First-principles data

compound; space group; case; theory; remark; ²⁹Si Fermi contact term [MHz]; axial spin-dipolar term b of the ²⁹Si A-tensor (A∥ = a_iso + 2b) [MHz]
zinc-blende SiGe; -; Au_Si center, an ordered alloy, charge 0, spin 1/2, about Cs symmetry, nucleus: Si with 4 Ge at 2.38 to 2.41 Å, 2.38 Å from the atom with the most spin, mean of 2 alike; DD-PBE0 on HSE06 geometries; "not the lowest state that a search found; the ground state is unsure; sensitive to the k-mesh; the isotropic part lacks core polarization"; -11.6; -4.13
corundum (Al₂O₃); -; V_Al–Si_Al pair, charge -1, spin 1/2, about C1 symmetry, nucleus: Si with 6 O at 1.75 to 1.88 Å, part of the defect, 7.92 Å from the atom with the most spin; HSE06; the isotropic part lacks core polarization; 0.20; -0.10
4H-SiC; -; P_C–Cl_C pair, 4H polytype, charge -1, spin 1/2, on the hexagonal site of C and the quasi-cubic site of C, about C1 symmetry, nucleus: Si with 3 C at 1.83 to 1.84 Å and 1 Cl at 2.38 Å, with the most spin; DD-PBE0 on HSE06 geometries; "probably depends on the cell's size; the isotropic part lacks core polarization"; -57.4; -35.2
low quartz (SiO₂); -; Re_Si center, charge +2, spin 1/2, about C2 symmetry, nucleus: Si with 4 O at 1.58 to 1.73 Å, 3.28 Å from the atom with the most spin, mean of 2 alike; r2SCAN on HSE06 geometries; the isotropic part lacks core polarization; -4.72; -1.01
beta-Si₃N₄; -; Re_Si center, charge +1, spin 1, about Cs symmetry, nucleus: Si with 4 N at 1.71 to 1.76 Å, 2.93 Å from the atom with the most spin; r2SCAN on HSE06 geometries; the isotropic part lacks core polarization; -22.7; -1.37
HfO2; Pca21; Si on Hf's site next to Ta on Hf's site, charge -2, spin 1/2, about C1 symmetry, nucleus: Si with 3 O at 1.75 to 1.83 Å, part of the defect, 3.6 Å from the atom with the most spin; DD-PBE0 on HSE06 geometries; "the electron may be partly the host's own; the isotropic part lacks core polarization"; 3.06; -0.32
diamond cubic Si; Fd-3m; Sn on Si's site next to Te on Si's site, charge +1, spin 1/2, about C3v symmetry, nucleus: Si with 4 Si at 2.35 to 2.36 Å, 3.62 Å from the atom with the most spin, mean of 6 alike; r2SCAN on HSE06 geometries; "probably depends on the cell's size; the isotropic part lacks core polarization"; -9.88; -0.49
sinoite (Si₂N₂O); -; Bi_Si center, charge 0, spin 1/2, about C1 symmetry, nucleus: Si with 1 O at 1.63 Å and 3 N at 1.72 to 1.73 Å, 1.63 Å from the atom with the most spin; r2SCAN on HSE06 geometries; the isotropic part lacks core polarization; 15.1; -0.87
wurtzite AlN; P63mc; Ge on Al's site next to Si on Al's site, charge +1, spin 1/2, about Cs symmetry, nucleus: Si with 4 N at 1.72 to 1.80 Å, part of the defect, 3.22 Å from the atom with the most spin; HSE06; "this charge is never the stable one; the isotropic part lacks core polarization"; -0.84; -3.22
HfZrO₄; #7; V_O–Si_Hf pair, polar orthorhombic phase, Hf and Zr in alternate (001) planes, charge -1, spin 1/2, on the O site with 2 Hf and 1 Zr at a mean 2.11 Å, about C1 symmetry, nucleus: Si with 2 O at 1.72 to 1.73 Å, part of the defect and with the most spin; HSE06; the isotropic part lacks core polarization; -604; -57.1